MgMnBi₂S₄Br₂(110) surface (C2/m), 11.1 Å film / HSE06 (remark: not the ground state) / VBM depth below vacuum: 6.20 eV
Li2TeS3 (P21/c), (001) surface, 3.8 Å film / r²SCAN / VBM depth below vacuum: 6.06 eV
arsenopyrite-type RhP₂(100) surface, 15.8 Å film / HSE06 / VBM depth below vacuum: 5.54 eV
magnesium mercury zinc telluride (MgHgZn₂Te₄) (P3m1), (11-20) surface plane, 4.4 Å film / r²SCAN / VBM depth below vacuum: 5.81 eV
CaMnCl6, neutral Cl vacancy in a sheet, 32-atom cell / r²SCAN / VBM depth below vacuum: 7.49 eV
barium silicide (BaSi₂) (C2/m), (010) surface plane, 8.3 Å film / MS1 / VBM depth below vacuum: 3.51 eV
molybdenum telluride (MoTe₂), 2D slab / MS0 / VBM depth below vacuum: 4.98 eV
Ga₃AlPAs₃(11-20) surface (P3m1), 4.0 Å film / HSE06 / VBM depth below vacuum: 6.10 eV
Pb5SnS6 (P2/m), (110) surface, 10.8 Å film / TASK / VBM depth below vacuum: 4.58 eV
alpha-cristobalite SiO₂(001) surface, 10.6 Å film / SCAN+rVV10 / VBM depth below vacuum: 8.36 eV; vs experiment: SiO2 (amorphous): ionisation energy = 9.4 eV
AgGaOS(001) surface (P2₁/c), 8.7 Å film / PBEsol / VBM depth below vacuum: 6.19 eV
FeGeO₃ clinopyroxene(001) surface, 10.0 Å film / HSE12 (remark: doubtful: this k-mesh is coarse for a metal) / VBM depth below vacuum: 6.42 eV
scandium sulfide (Sc₂S₃) (Fddd), (010) surface plane, 7.7 Å film / PBEsol / VBM depth below vacuum: 5.49 eV
Ag₂HgSiS₃Se(010) surface (Cm), 7.9 Å film / r²SCAN / VBM depth below vacuum: 6.28 eV
CaZnOS(11-20) surface (P6₃mc), 9.3 Å film / HSE06 / VBM depth below vacuum: 5.88 eV
scandium indium gallium nitride (ScInGa₂N₄) (C2/m), (010) surface plane, 7.8 Å film / HSE06 / VBM depth below vacuum: 4.82 eV